DFT results

An unsupported 0.73-nm-thick nanosheet with (100) faces, made of PtAl (P213) (6 atomic layers, both surfaces ending in Al/Pt, truncated 0.92 Å above the next Al/Pt layer, ordered top-side O adsorbate layer, 4.2 × 10¹⁴ atoms/cm²) was studied in r2SCAN (remark: this method missed its lab check on elements' work functions), where its mean work function φ (upper and lower surfaces) equals 4.93 eV.